| Compound | Space group | Functional | Result |
|---|---|---|---|
| Al<sub>4</sub>Mg<sub>8</sub>Ca | I4/mmm, #139 | DFT-r2SCAN | Al 3p electron count per atom (filled states) 3.3; aluminum 3p band centre (filled states only, Fermi level at zero) -2.92 eV |
| Cr2Ir | Fd-3m | DFT-r2SCAN | lightness in the CIE L*a*b* color space 85; CIELAB a* (+ red, − green) -2; b* (CIELAB color) -1; chroma C* 2 |
| RuUSb<sub>2</sub> | P4/nmm, #129 | DFT-r2SCAN | single-crystal elastic constant C11 163 GPa; single-crystal elastic constant C12 81.6 GPa; single-crystal elastic constant C13 41.0 GPa; single-crystal elastic constant C33 129 GPa; single-crystal elastic constant C44 56.3 GPa; single-crystal elastic constant C66 82.4 GPa |
| C8H9CoNO6 | P-1 | r2SCAN+rVV10 | m<sub>e</sub>* (2° from [001]) 35 m0 |